r2SCAN+rVV10 gives hexagonal Ti(0001) on top of tetragonal Tb2O2Te(103) a shortest distance across of 1.95 Å and an interface dipole of 1.80 eV.

r2SCAN+rVV10 gives Fm-3m Ir(100) on Fm-3m MgO(100) a shortest distance across of 2.23 Å and an interface dipole of 2.18 eV.

r2SCAN+rVV10 gives P63/mmc Cr2AlC(0001) on F-43m ZnS(110), fit 3 a shortest distance across of 2.26 Å and an interface dipole of 0.385 eV.

r2SCAN+rVV10 gives TaN(10-10) (P-62m) on top of rock-salt MgO(100), fit 2 a shortest distance across of 2.12 Å.

r2SCAN+rVV10 gives Fm-3m Cu(110) on Pnma MoO3(100) a shortest distance across of 1.85 Å and an interface dipole of -2.17 eV.

r2SCAN+rVV10 gives Fm-3m VN(100) on Pm-3m BaZrO3(100), fit 4 a shortest distance across of 2.19 Å and an interface dipole of 0.464 eV.

r2SCAN+rVV10 predicts that Fm-3m Al(111) on Pnma P2O5(100) has a shortest distance across of 2.94 Å and an interface dipole of 0.138 eV.

r2SCAN+rVV10 predicts that CsCl-type HoHg(111) on top of hexagonal BeO(10-10) has a shortest distance across of 2.32 Å and an interface dipole of -0.241 eV.

r2SCAN+rVV10 predicts that cubic AlAs(110) on top of SiO2(100) (P4_12_12) has a shortest distance across of 1.73 Å.

r2SCAN+rVV10 predicts that trigonal TiTe2(0001) on top of cubic Li2S(110) has a shortest distance across of 3.15 Å and an interface dipole of 0.0849 eV.

r2SCAN+rVV10 predicts that orthorhombic YGe(001) on top of cubic NaCl(100) has a shortest distance across of 2.81 Å and an interface dipole of 1.22 eV.

r2SCAN+rVV10 predicts that fcc Cu(110) on top of cubic C(110), fit 4 has a shortest distance across of 2.07 Å.

r2SCAN+rVV10 gives Fm-3m ZrB12(100) on P42/nmc ZrO2(100), fit 3 a shortest distance across of 1.41 Å and an interface dipole of 2.34 eV.

r2SCAN+rVV10 gives WC-type MoP(0001) on top of trigonal MgCl2(0001), fit 2 a shortest distance across of 2.73 Å and an interface dipole of 1.58 eV.

r2SCAN+rVV10 gives P6/mmm ZrB2(0001) on P63mc GaN(0001)A a shortest distance across of 2.07 Å and an interface dipole of -1.09 eV.

r2SCAN+rVV10 predicts that fcc Th(110) on top of hexagonal AlN(11-20), fit 3 has a shortest distance across of 2.28 Å and an interface dipole of -0.484 eV.